crystal & space group & case & functional & remark & result \\
\hline
Ge4 La1 Sr1(100) slab & I-4m2, #119 & 4.5 Å film & DFT-PBEsol & - & work function 3.54 eV \\
Ag2 Bi1 Sb1 Se4(110) slab & Imma, #74 & 11.4 Å film & DFT-r2SCAN & - & surface energy per unit area 0.26 J/m^2 \\
Cl3 Mo1 S1 & P-1, #2 & - & DFT (LDA) & - & calculated gap between the highest occupied and lowest unoccupied levels 0.353 eV \\
hcp Au & P63/mmc & - & DFT-HSE06 & - & mean density of states in a window of roughly ±0.2 eV centred on E$_F$ 0.246 states/eV per atom; mean Fermi velocity ⟨v$_F$⟩ 15.83 10⁵ m/s \\
As5 Cu8 La4 P1 & C2, #5 & - & PET-OMat-S (machine-learned potential) & - & arithmetic mean of the Voigt and Reuss shear moduli 28.80 GPa; Young's modulus (Voigt–Reuss–Hill average) 77.19 GPa; highest zone-center phonon frequency of the computed cell 303.9 cm^-1; ΔH$_{mix}$ relative to La$_2$Cu$_4$P$_3$ (I-4m2) and La$_2$Cu$_4$As$_3$ (I-4m2) 5.408 meV atom⁻¹; Hill-averaged Poisson ratio 0.340; polycrystalline longitudinal sound velocity 4.117 km s⁻¹ \\
Cu1 Hf1 N1 S1 & R-3m, #166 & - & PET-OMat-S (machine-learned potential) & - & B$_0$ 140 GPa \\
Bi1 Hf1 Sb1 Zr1 & - & (11-20) surface slab, about 10 Å thick & HSE03 & - & calculated energy gap 0.00 eV \\
Hf2PtS3Se3 & Cm & - & MACE-MPA-0+D3(BJ) (machine-learned potential) & without LO-TO splitting & maximum zone-center phonon frequency (no LO-TO splitting) 304 cm^-1 \\